First-principles data

Calculations on the reaction Te(C2H5)2(g) → TeC2H5* + C2H5* (dissociative adsorption; TeC2H5 goes to the As atom and C2H5 to the Al atom) at two bonded surface atoms (bare Al and bare As) on clean (110) surface of AlAs (calculated in a cell of 1.36 square nanometers) with r2SCAN+rVV10 (remark: charges from the smooth valence density) yield a transition-state Bader charge of the reacting arsenic atom of -1.65 e, a transition-state Bader charge of the reacting aluminum atom of 2.00 e, a transition-state Bader charge of the reacting tellurium atom of 0.06 e and a transition-state Bader charge of the reacting carbon atom of -0.48 e.